Formula	Space group	Functional	Remark	Heat of formation [eV/atom]
Y₆As₅S	C2/m, #12	LAK	doubtful: it includes the strain energy of another functional's geometry	-1.78
Sc₅GaN₆	P4/mmm, #123	LDA	doubtful: it includes the strain energy of another functional's geometry	-2.20
VNi	R-3m	PBEsol	-	-0.03
Li8Cu	I4/mmm	AM05	-	0.05
Ta2W3Nb2	R-3m	LDA	-	-0.05
BaNiF6	R-3m	WC	doubtful: it includes the strain energy of another functional's geometry	-2.44
FeGa	Pm-3m	RPA@PBEsol	doubtful: it includes the strain energy of another functional's geometry	-0.08
SeOH2	Pca21	revTPSS	doubtful: it includes the strain energy of another functional's geometry	-0.28
TaRuFeIn	F-43m	r²SCAN	-	-0.11
ZrTaV₆	Amm2, #38	MACE-MPA-0 (machine-learned potential)	-	0.11
In6AlGaAs8	Amm2	r²SCAN	-	-0.42
Hf₂Cu₆C	Fm3̄m, #225	vdW-DF-cx	doubtful: it includes the strain energy of another functional's geometry	0.30
SrMn₂Te₃	P3̄m1, #164	HSE06	not the ground state	-1.04
Cs₄CdZnSn₂	C2/m, #12	PBEsol	-	-0.20
ordered CdS₀.₂₅Te₀.₇₅	R3m, #160	LDA	-	-0.35
Ba₂AgAuIn	Pmmm, #47	PET-MAD-S 1.6 (machine-learned potential)	-	-0.57